Formula, Space group, Case, Functional, Ionization energy [eV]
Cs2 I6 Po1(111) surface, "Fm-3m, cubic", film 20.3 angstroms in thickness, HSEsol, 6.5
Al6 As5 P1(100) surface, "C2, monoclinic", film 6.0 angstroms in thickness, DFT-PBEsol, 5.5